When Fe1 Ga1 In1 Mn1 in #47 ((010)-plane biaxial strain: -3%, cell clamped out of plane) is calculated with GGA-PBEsol, the magnetic moment is 1.1 μB/atom.
When Cd2 Mg1 Te6 Zn3 in #1 is calculated with DD-PBE0, the calculated band gap is 2.0 eV.